DFT results

Q: What does GGA-PBEsol give for tetragonal PbTiO3 (P4mm, tetragonal) ((001)-plane biaxial strain: +3.6%, cell clamped out of plane)?
A: The energy relative to the unstrained cell is 30.34 meV/atom and the mean in-plane stress, positive in tension is 10.09 GPa.

Task: estimate the PBE+U result for Ba2SnTiO6 (P4mm) (remark: doubtful: it includes the strain energy of another functional's geometry).
Answer: energy relative to the P4/mmm structure -8.93 meV/atom

Q: What does CHGNet 0.3.0 (machine-learned potential) give for orthorhombic Nb2O5 (Pmmn, orthorhombic) (+2% uniaxial deformation along [001])?
A: The lowest optical phonon at the zone centre (negative if imaginary) is 29.58 cm⁻¹.

Task: estimate the GW (G0W0 from PBE) result for cubic SrTiO3 (Pm-3m).
Answer: calculated band gap 3.31 eV
In the lab, it shows a band gap of 3.2 eV (bulk).

Task: estimate the PBE0@PBE result for rhombohedral Mg2PCl (R3m, rhombohedral).
Answer: calculated smallest direct gap 1.727 eV

Task: estimate the GGA-PBE result for a free-standing 2D crystal of ordered Sn0.5Ge0.5O (+2.4% uniaxial strain along the shortest lattice vector).
Answer: lattice constant a 5.177 Å, lattice constant b 5.501 Å, mean distance to the nearest neighbour 1.997 Å, height between the outermost atoms 2.541 Å, longest distance from Ge to its first shell of neighbours 1.984 Å and transverse strain in the plane 0.341 %

Q: What does SevenNet-0 (machine-learned potential) give for rhombohedral ordered Cs2Sn0.5Ge0.5Br6 (R-3m, rhombohedral) (strained +1.12% in shear between [1-100] and [0001])?
A: The energy relative to the unstrained cell is 0.034 meV/atom and the shear stress is 0.025 GPa.

Task: estimate the r2SCAN meta-GGA result for orthorhombic Ru3Pt (Imm2, orthorhombic) (biaxial ε∥ = +0.75%, (001) plane).
Answer: density of states within about 0.2 eV of the Fermi level 1.074 states/eV per atom, mean Fermi velocity 3.956 10⁵ m/s, energy relative to the unstrained cell 3.004 meV/atom and mean in-plane stress, positive in tension 4.551 GPa